Computed values

A sheet of Al2TeSe was studied in HSE06+D3(BJ) (remark: doubtful), where its electron affinity equals 3.44 eV.

Within DFT-LDA, the (001) surface plane of monoclinic magnesium metagermanate (C2/m, #12) (5.9 Å thin film) is found to have an electron affinity of 4.87 eV.